[HISS] H interstitial near the interface between HfO2/SiO2 and Si0.5Ge0.5(001) strained to Si, 0.6 Å into the amorphous SiO2 from interface 1, the upper (001) face of Si0.5Ge0.5 against SiO2, bonded to 1 Ge + 1 Si at charge +1, bonded to 1 Si at charge -1 (remark: one site in one model; its rebonding leaves an atom further out short of a bond; the same calculation in HSE06 missed its lab check): thermodynamic charge-state transition energy (0/-1) from the valence band top of Si0.5Ge0.5 = 0.62 eV